HfSnSe3S (P1, triclinic) | HSE06 (remark: doubtful: it includes the strain energy of another functional's geometry) | formation energy referenced to the Pc phases of HfSnS4 and HfSnSe4 7.451 meV atom⁻¹